DFT results

When Ga2InNSb2 (Cm) is calculated with DFT-PBEsol, the bulk modulus is 64 GPa.

We ran PET-MAD-S 1.6+D3(BJ) (machine-learned potential) on Au3RbS2 (P-3m1) and found that its bulk modulus is 18 GPa.

We ran DFT-HSE06 on MgLa2InN (P4/mmm) and found that its bulk modulus is 72 GPa.

We ran PET-OMat-S (machine-learned potential) on Ag2Mo2RhRu3 (Amm2) and found that its bulk modulus is 204 GPa.

When Rb2NaAlF6 (P-3m1) is calculated with SevenNet-l3i5 (machine-learned potential), the bulk modulus is 15 GPa.

We ran DFT-PBEsol on B1 GaP and found that its bulk modulus is 100 GPa. In experiments on GaP (zincblende, F-43m), the bulk modulus is 88.7 GPa.

We ran SevenNet-0 (machine-learned potential) on Ge2Ni3PtSi2 (Amm2) and found that its bulk modulus is 159 GPa.

We ran PET-OMat-S (machine-learned potential) on Y3Ni2Au (P4/mmm) and found that its bulk modulus is 85 GPa.